DFT results

| formula | system | theory | remark | shortest bond length Rh-Rh [Å] | longest bond length Rh-Rh [Å] | bond length Rh-Mg (to the adsorbate) [Å] |
|---|---|---|---|---|---|---|
| adsorbate-free Rh (111) facet | surface Rh atom (bonded to 9 Rh, and to Mg of the adsorbate; level with the adsorbate-free surface's top heavy atom; one of 3 alike) beside reacted MgCp2 (split into C5H5Mg (on Rh) and C5H5 (on Rh)), adsorbed at a surface density of 1.01 × 10¹⁴ per cm² | r2SCAN+rVV10 | other products may be lower | 2.64 | 2.74 | 2.67 |